GGA-PBEsol gives Si diffusion in bulk bcc Mo (remark: the same calculation in r2SCAN missed its lab check) a substitutional Si energy relative to the most stable Si site there of 0.00 eV and a relative energy of the substitutional Si–vacancy pair on Mo sites, referenced to the most stable Si state there of 2.83 eV.